First-principles data

According to DFT-PBEsol, rhombohedral Tl<sub>2</sub>CdPbBr<sub>6</sub> (R3) (in the unit cell of Tl<sub>2</sub>SrPbBr<sub>6</sub>) has a lowest ω<sub>opt</sub>(Γ) (< 0 if imaginary) of 23.59 cm^-1, an average electronic part of the relative permittivity of 4.670 and a directionally averaged long-wavelength refractive index of 2.161.
At the PET-OMat-S (machine-learned potential) level, tetragonal MgNdPtGe<sub>2</sub> (I-4m2) shows a lowest ω<sub>opt</sub>(Γ) (< 0 if imaginary) of 69.21 cm^-1.